First-principles data

transition-state theory on optB88-vdW//r2SCAN+rVV10 gives the reaction Mo(CO)3(cht·H)* + H2 → Mo(CO)2(cht·H)(H2)* + CO on methylated amorphous SiO2 (a model of SiOCH), with 2.8 Si-CH3 and 1.4 OH per nm², carrying the product of O-H* + Mo(cht)(CO)3 → O-Mo(CO)3(cht·H)* (1.45 nm² cell, gas at 10 Pa) (remark: not checked against measurements; an unconfirmed saddle; one patch of a glass that a learned potential made; the ligand could probably leave far faster unaided; the precursor's own reaction is doubtful; the slab may have a lower form; with estimated vibrations) a lg(k/s⁻¹) for the reaction starting from the adsorbed state, 250 °C of 0.9. transition-state theory on rev-vdW-DF2//r2SCAN+rVV10 gives the reaction [C6H6N]* + InMe3 → Me* + [C6H6N]InMe2 (InMe3 = trimethylindium) at a full inhibitor layer of aniline (bound by aniline + OH* → C6H6N* + H2O; 4.2 per nm²) on a-HfO2 with an OH site density of 6.7 sites/nm² (1.19 nm² cell, gas at 10 Pa) (remark: not checked against measurements; one patch of a glass that a learned potential made; with estimated vibrations) a lg(k/s⁻¹) for the reaction starting from the adsorbed state, 250 °C of -7.4. transition-state theory on rev-vdW-DF2//r2SCAN+rVV10 gives the reaction Ru(PhEt)(Et-chd) → Ru(PhEt)* + Et-chd* (Ru(PhEt)(Et-chd) = (1-ethyl-1,4-cyclohexadiene)(ethylbenzene)ruthenium) at a full inhibitor layer of pyridine (bound by pyridine → C5H4N* + ½ H2; 4.7 per nm²) on Cu(111) (clean surface) (1.48 nm² cell, gas at 10 Pa) (remark: not checked against measurements; a surface atom is drawn up, over an unknown barrier; from a constrained structure, not a true saddle; its electronic state is in doubt; with estimated vibrations) a lg(k/s⁻¹) for the reaction starting from the adsorbed state, 250 °C of -21.2. transition-state theory on optB88-vdW//r2SCAN+rVV10 gives the reaction [C4H9S]* + Al(iBu)3 → iBu* + [C4H9S]Al(iBu)2 (Al(iBu)3 = triisobutylaluminium) at a full inhibitor layer of butanethiol (bound by BuSH → C4H9S* + ½ H2; 5.7 per nm²) on Ru(0001) (clean surface) (1.57 nm² cell, gas at 10 Pa) (remark: not checked against measurements; a surface atom is drawn up, over an unknown barrier; an inhibitor lifts off the surface, over an unknown barrier; from a constrained structure, not a true saddle; with estimated vibrations) a lg(k/s⁻¹) for the reaction starting from the adsorbed state, 250 °C of -34.7. transition-state theory on rev-vdW-DF2//r2SCAN+rVV10 gives the reaction Hf(NMe2)4 → Hf(NMe2)3* + NMe2* (Hf(NMe2)4 = tetrakis(dimethylamido)hafnium) at a full inhibitor layer of 1-hexene (bound by BuCHCH2 → C6H11* + ½ H2; 3.4 per nm²) on bare W(110) (1.48 nm² cell, gas at 10 Pa) (remark: not checked against measurements; from a constrained structure, not a true saddle; with estimated vibrations) a lg(k/s⁻¹) for the reaction starting from the adsorbed state, 250 °C of -28.7.